* ScNbSiGe [Pmc21], (010) surface, 10.4 Å film: PBEsol electronic DOS in a window of about ±0.2 eV centered on the Fermi energy 0.740 states/eV per atom